With r²SCAN+rVV10, we obtain for a neutral V vacancy in Mg2VO3 (Immm) (48-atom cell, from the pure elements) a formation energy of 1.0 eV.
Calculations on C3Si4Sn3 (Cm, monoclinic) with DFT-r2SCAN yield a density of states within about 0.4 eV of the Fermi level of 0.168 states/eV per atom.
Calculations on a neutral Cs-on-K antisite in Cs2KInBr4 (P2/m) (32-atom cell, from the pure elements) with vdW-DF-cx (remark: doubtful: it includes the strain energy of another functional's geometry) yield a formation energy of -0.1 eV.
Calculations on GeLa3N (P4/mbm, tetragonal) with DFT-PBEsol yield a lowest optical phonon at the zone centre (negative if imaginary) of 39.26 cm⁻¹.